Calculated properties

With r²SCAN+rVV10, we obtain for SnCdSeTe [Pm] a mean density of states in a window of roughly ±0.2 eV centred on EF of 0.163 states/eV per atom.
Calculations on a sheet of Sb2Te3 with HSE06@PBE yield a computed electronic band gap of 1.03 eV.
With LDA, we obtain for SnPtS4 [P2/m, monoclinic] (remark: without LO-TO splitting) a highest-frequency Γ mode without LO–TO splitting of 343 cm-1.
Calculations on TaSi4C5 [Cm, monoclinic] with rev-vdW-DF2 yield a mean density of states in a window of roughly ±0.2 eV centred on EF of 0.297 states/eV per atom.
Calculations on PbHfO3 [Amm2] with r²SCAN (remark: doubtful: it includes the strain energy of another functional's geometry) yield a heat of formation of -2.88 eV/atom.
Calculations on SrSnTi2O6 [I-42m, tetragonal] with PBE+U (remark: doubtful) yield a hole effective mass (harmonic mean over directions) of 0.811 m_0.
With PBE, we obtain for a two-dimensional structure of ordered W0.5Mo0.5Te2 a cell parameter a of 3.548 Å, a unit-cell edge length b of 6.146 Å, a ⟨dNN⟩ of 2.731 Å, a vertical distance between the top and bottom atoms of 3.619 Å, a minimum first-shell distance around Mo of 2.730 Å and a largest Mo–ligand distance in the first coordination shell of 2.732 Å.
With rigid-ion Morse (force field), we obtain for rutile SnO2 (-0.75% uniaxial strain along [100]) a wavenumber of the lowest-lying optical phonon at the Brillouin zone centre (negative if imaginary) of 170.0 cm-1.
Calculations on BaPbZr2O6 [I4mm, tetragonal] with PBEsol (remark: doubtful) yield a CBM effective mass of 0.59 m_0.
With GW (G0W0 from PBE), we obtain for SiO2 [P6222, hexagonal] (+3% biaxial strain in the (10-10) plane) a computed electronic band gap of 8.39 eV. When unstrained SiO2 (phase not stated) is measured, the band gap is 9.0 eV (300 K).
Calculations on FePdCo2 [I4/mmm, tetragonal] with r²SCAN yield a mean density of states in a window of roughly ±0.2 eV centred on EF of 0.725 states/eV per atom, an average electron speed at the Fermi level of 3.965 10⁵ m/s, a spin polarisation of the electronic states near the Fermi level of -63.77 % and a largest local spin magnetic moment μ_spin of 3.039 μB.
Calculations on ScBP2 [P-3m1, trigonal] (at 2.5 GPa) with PBEsol yield a mean density of states in a window of roughly ±0.2 eV centred on EF of 0.272 states/eV per atom.